Calculated properties

hexagonal MgCu₂TiO₄ in P-6m2, #187 | MS2 (remark: doubtful) | net magnetic moment μ 0.1 μB/atom
Cu2FCl in P4/mmm | MS2 (remark: doubtful: it includes the strain energy of another functional's geometry) | formation energy per atom -0.3 eV per atom
hexagonal NbWS₄ in P-6m2, #187, under biaxial strain of +4.5% in the (0001) plane | vdW-DF2 | volume per atom 22 Å3/atom
trigonal ordered CdS₀.₅Se₀.₅ in P3m1, #156 | PBE0@PBE | calculated band-gap energy 2.2 eV
PbSiC2 in P3m1, -3% biaxial strain in the (0001) plane | GW (G₀W₀@PBEsol) | calculated band-gap energy 0.9 eV
trigonal PtVCSn in P3m1, #156, at 12 GPa | PET-OMat-S (machine-learned potential) | volume per atom 16 Å3/atom
rhombohedral Mg₂SbBr in R-3m, #166 | PBE | formation energy per atom -0.7 eV per atom
GaBAsSb in P3m1 | PBE | formation energy per atom 0.2 eV per atom
Si3CO8 in Cmmm | SevenNet-l3i5 (machine-learned potential) (remark: doubtful: it relaxed to a cell whose proportions differ from the given one's by over 8%) | formation energy per atom -1.7 eV per atom
rhombohedral In₄NPSb₂ in R3m, #160, at 1 GPa | r²SCAN | cell parameter a 4.206 Å | c-axis lattice parameter 42.27 Å | ρ_calc 5.752 g/cm3 | ⟨dNN⟩ 2.497 Å | average In-site bond length (first coordination sphere) 2.602 Å
monoclinic Pb₄MnS₂Te₃ in C2/m, #12, under biaxial strain of +1% in the (001) plane | PBE | net magnetic moment μ 0.5 μB/atom
gold monochloride (AuCl), 2D form | PET-OMAD-S+D3(BJ) (machine-learned potential) | average in-plane Young's modulus of the sheet 9.81 N/m